DFT results

## monoclinic ZrO2 (P21/c, #14), Ga_Zr, net spin 2 μB at charge +1 and 1 μB at charge 0, in a metastable form at charge +1
HSE06 results
remark: the same atoms are lower as another defect; such values missed their lab check
effective mode energy in charge state +1, one-dimensional +1/0 configuration coordinate: 31 meV
E_rel (q = 0, from the q = +1 geometry): 1.23 eV
HR factor, q = 0, starting at the q = +1 geometry: 30
effective mode energy in charge state 0, one-dimensional +1/0 configuration coordinate: 36 meV
emission bandwidth at 0 K for electron capture by a center of charge +1: 0.57 eV

## anatase TiO2 (I41/amd, #141), Ni_Ti, net spin 1 μB at charge +1 and 0 μB at charge 0
DD-r2SCAN results
remark: the same atoms are lower as another defect; a lower electronic state was found; such values missed their lab check
effective mode energy in charge state +1, one-dimensional +1/0 configuration coordinate: 34 meV
E_rel (q = 0, from the q = +1 geometry): 1.38 eV
HR factor, q = 0, starting at the q = +1 geometry: 27
effective mode energy in charge state 0, one-dimensional +1/0 configuration coordinate: 46 meV
emission bandwidth at 0 K for electron capture by a center of charge +1: 0.57 eV

## α-Al2O3 (R-3c, #167), Sc_Al, net spin 1 μB at charge +1 and 0 μB at charge 0
HSE06 results
remark: such values missed their lab check
effective mode energy in charge state +1, one-dimensional +1/0 configuration coordinate: 46 meV
E_rel (q = 0, from the q = +1 geometry): 1.69 eV
HR factor, q = 0, starting at the q = +1 geometry: 25
effective mode energy in charge state 0, one-dimensional +1/0 configuration coordinate: 59 meV
emission bandwidth at 0 K for electron capture by a center of charge +1: 0.82 eV

## Ge, nearest-neighbor Bi_Ge–As_Ge pair, net spin 1 μB at charge +1 and 0 μB at charge 0
r2SCAN results
remark: one charge is never the lowest (negative U); it has rearranged away from the named sites; one vibration describes it poorly; such values missed their lab check
effective mode energy in charge state +1, one-dimensional +1/0 configuration coordinate: 10 meV
effective mode energy in charge state 0, one-dimensional +1/0 configuration coordinate: 12 meV

## InGaZnO4 (P2/m, #10), nearest-neighbor F_i–Si_Ga pair, with its cations ordered, net spin 1 μB at charge +1 and 0 μB at charge 0, in a metastable form at charge 0
HSE06 results
remark: the same atoms are lower as another defect; one vibration describes it poorly; such values missed their lab check
effective mode energy in charge state +1, one-dimensional +1/0 configuration coordinate: 18 meV
HR factor, q = 0, starting at the q = +1 geometry: 56
effective mode energy in charge state 0, one-dimensional +1/0 configuration coordinate: 34 meV

## monoclinic HfO2, nearest-neighbor Ta_Hf–Ba_Hf pair, net spin 0 μB at charge +1 and 1 μB at charge 0
HSE06 results
remark: one charge is never the lowest (negative U); such values missed their lab check
effective mode energy in charge state +1, one-dimensional +1/0 configuration coordinate: 46 meV
E_rel (q = 0, from the q = +1 geometry): 4.02 eV
HR factor, q = 0, starting at the q = +1 geometry: 130
effective mode energy in charge state 0, one-dimensional +1/0 configuration coordinate: 30 meV

## ZnSe, Vac_Zn, net spin 1 μB at charge +1 and 0 μB at charge 0
HISS results
remark: the same atoms are lower as another defect; such values missed their lab check
effective mode energy in charge state +1, one-dimensional +1/0 configuration coordinate: 12 meV
E_rel (q = 0, from the q = +1 geometry): 0.51 eV
HR factor, q = 0, starting at the q = +1 geometry: 36
effective mode energy in charge state 0, one-dimensional +1/0 configuration coordinate: 13 meV
emission bandwidth at 0 K for electron capture by a center of charge +1: 0.21 eV

## ordered Hf0.5Zr0.5O2 (Pc, #7), nearest-neighbor Vac_O–Sc_Hf pair, on the O site with 2 Hf + 1 Zr neighbours at a mean 2.11 Å, net spin 1 μB at charge +2 and 0 μB at charge +1
HSE06 results
remark: such values missed their lab check
effective mode energy in charge state +2, one-dimensional +2/+1 configuration coordinate: 32 meV
E_rel (q = +1, from the q = +2 geometry): 1.34 eV
HR factor, q = +1, starting at the q = +2 geometry: 33
effective mode energy in charge state +1, one-dimensional +2/+1 configuration coordinate: 35 meV
emission bandwidth at 0 K for electron capture by a center of charge +2: 0.57 eV

## monoclinic Ga2O3, nearest-neighbor H_i–Fe_Ga pair, on the Ga site with 6 O neighbours at a mean 2.00 Å, net spin 4 μB at charge +2 and 5 μB at charge +1
HSE06 results
remark: the pair isn't bound at some charges; such values missed their lab check
effective mode energy in charge state +2, one-dimensional +2/+1 configuration coordinate: 42 meV
E_rel (q = +1, from the q = +2 geometry): 1.22 eV
HR factor, q = +1, starting at the q = +2 geometry: 25
effective mode energy in charge state +1, one-dimensional +2/+1 configuration coordinate: 43 meV
emission bandwidth at 0 K for electron capture by a center of charge +2: 0.63 eV

## α-quartz SiO2 (P3221, #154), nearest-neighbor Ge_Si–B_Si pair, net spin 2 μB at charge +1 and 1 μB at charge 0, in a metastable form at charge 0
HSE06 results
remark: such values missed their lab check
effective mode energy in charge state +1, one-dimensional +1/0 configuration coordinate: 28 meV
E_rel (q = 0, from the q = +1 geometry): 1.35 eV
HR factor, q = 0, starting at the q = +1 geometry: 33
effective mode energy in charge state 0, one-dimensional +1/0 configuration coordinate: 34 meV

## rutile SnO2, Vac_Sn, net spin 0 μB at charge 0 and 1 μB at charge -1, in a metastable form at charge 0
HSE06 results
remark: the same atoms are lower as another defect; one vibration describes it poorly; such values missed their lab check
effective mode energy in charge state 0, one-dimensional 0/-1 configuration coordinate: 74 meV
effective mode energy in charge state -1, one-dimensional 0/-1 configuration coordinate: 36 meV

## hexagonal La2O3 (P-3m1, #164), O_i, net spin 1 μB at charge +1 and 0 μB at charge 0
r2SCAN results
remark: one charge is never the lowest (negative U); one charge would lose its carrier to a band; such values missed their lab check
effective mode energy in charge state +1, one-dimensional +1/0 configuration coordinate: 13 meV
E_rel (q = 0, from the q = +1 geometry): 0.77 eV
HR factor, q = 0, starting at the q = +1 geometry: 24
effective mode energy in charge state 0, one-dimensional +1/0 configuration coordinate: 24 meV
emission bandwidth at 0 K for electron capture by a center of charge +1: 0.43 eV